First-principles data

Q: What does HSE12 give for the (010) surface of Cu2CdIn2Se5 in Cm (8.3 Å film)?
A: The E_vac − E_VBM is 5.80 eV.